First-principles data

TASK run on TiV2MoN4 (P3m1, trigonal), neutral titanium-on-vanadium antisite (site 2 of 2), 32-atom cell finished: DOS near EF (about ±0.4 eV) = 0.412 states/eV per atom
rev-vdW-DF2 run on MoPt2Si3 (Pmc21, orthorhombic), substitutional indium on the silicon site (next to 1 Mo, 5 Pt and 2 Si), 1 in 12 finished: DOS near EF (about ±0.4 eV) = 0.216 states/eV per atom
r²SCAN run on ordered Sn0.5Si1.5GePbC2 (P1, triclinic) finished: DOS near EF (about ±0.4 eV) = 0.250 states/eV per atom, excess enthalpy over a mechanical mixture of Cm Sn3Si3C4Ge2 and Cm Pb3Si3C4Ge2 = -9.326 meV per atom
HISS run on HfTa3Sb4 (R3, rhombohedral) finished: DOS near EF (about ±0.4 eV) = 0.436 states/eV per atom, excess enthalpy over a mechanical mixture of P213 HfSb and P213 TaSb = -1.262 meV per atom
r²SCAN run on MoMnFeAl (P4mm, tetragonal), substitutional copper on the manganese site, 1 in 8 finished: DOS near EF (about ±0.4 eV) = 0.518 states/eV per atom
r²SCAN run on ordered NbW0.25Mo0.75 (P4/mmm, tetragonal), substitutional tantalum on the molybdenum site (site 1 of 2), 1 in 12 finished: DOS near EF (about ±0.4 eV) = 0.739 states/eV per atom
LDA run on TiHf2TaSe8 (C2/m, monoclinic), substitutional phosphorus on the selenium site (next to 1 Hf and 2 Ta), 1 in 24 finished: DOS near EF (about ±0.4 eV) = 0.357 states/eV per atom
PBEsol run on CaYNi2As2 (P-3m1), La substituting for Ca, 1 in 4 finished: DOS near EF (about ±0.4 eV) = 0.525 states/eV per atom